Computed values

* TiCoSi (P-62m), -4.5% biaxial strain in the (10-10) plane: LAK density of states N(E) averaged over approximately EF ± 0.2 eV 0.687 states/eV per atom
* tetragonal Ta2Ni (No. 139), on the lattice of Ta2Pt: MS0 density of states N(E) averaged over approximately EF ± 0.2 eV 1.009 states/eV per atom, Fermi velocity averaged over the Fermi surface 3.751 10⁵ m/s
* CoFe5 (Amm2), +2.4% uniaxial strain along [100], other dimensions held: HSE06 density of states N(E) averaged over approximately EF ± 0.2 eV 0.420 states/eV per atom, near-EF spin polarization -52.92 %, max. atomic spin moment ms 2.954 μB
* tetragonal SrNiGa6 (No. 123), on the lattice of CaNiGa6: r²SCAN+SOC density of states N(E) averaged over approximately EF ± 0.2 eV 0.241 states/eV per atom
* trigonal H2Hg2O3 (No. 164): BEEF-vdW density of states N(E) averaged over approximately EF ± 0.2 eV 0.306 states/eV per atom, C11 68.15 GPa, C12 49.00 GPa, C13 14.52 GPa, C33 35.20 GPa, C44 1.56 GPa
* Ta4VW (C2/m), +1.5% shear strain between [010] and [001]: vdW-DF2 density of states N(E) averaged over approximately EF ± 0.2 eV 1.253 states/eV per atom
* tetragonal NbSe2 (No. 136): WC density of states N(E) averaged over approximately EF ± 0.2 eV 0.593 states/eV per atom
* monoclinic HfNbS4 (No. 12): r²SCAN+D3(BJ) density of states N(E) averaged over approximately EF ± 0.2 eV 0.404 states/eV per atom
* C15 HfW2: r2SCAN density of states N(E) averaged over approximately EF ± 0.2 eV 0.398 states/eV per atom
* Y3Ni2CuAl3 (P-62m): OFR2 density of states N(E) averaged over approximately EF ± 0.2 eV 0.681 states/eV per atom
* orthorhombic YC (No. 63): rMS-RPBEl density of states N(E) averaged over approximately EF ± 0.2 eV 0.412 states/eV per atom, Fermi velocity averaged over the Fermi surface 5.040 10⁵ m/s
* monoclinic Ge3Si4C3 (No. 8), +1.5% biaxial strain in the (100) plane, other dimensions held: r²SCAN-L density of states N(E) averaged over approximately EF ± 0.2 eV 0.084 states/eV per atom